Computed values

PBEsol run on ordered In₀.₂Ga₀.₈P₀.₆As₀.₄ (No. 160) finished: atomic volume = 22 Å^3/atom
GFN1-xTB (tight binding) run on ordered In₀.₂₅Al₀.₇₅P₀.₅As₀.₅ (No. 6), biaxial ε∥ = +1.6%, (001) plane finished: atomic volume = 23 Å^3/atom
LDA run on AgTi₂ (No. 139), at 3 GPa finished: atomic volume = 16 Å^3/atom
r²SCAN run on ordered CdGe₀.₅Si₀.₅O₃ (No. 146), uniaxial [0001] strain of +2.4% finished: atomic volume = 11 Å^3/atom
PBE+U run on Fe₂AgNaO₃ (No. 19) finished: atomic volume = 14 Å^3/atom
PBEsol run on Bi₈AuPd (No. 21), uniaxial [010] strain of -2.25% finished: atomic volume = 28 Å^3/atom
PBEsol run on Mg10GeBi (C2), at 1.5 GPa finished: atomic volume = 22 Å^3/atom
PET-OMat-S (machine-learned potential) run on Mn3Co2Ni (P4/mmm), +0.8% biaxial strain in the (001) plane finished: atomic volume = 12 Å^3/atom